GGA-PBE gives Lu1 V2 Zn9 (I41/amd) a net moment of 0.0 μB/atom.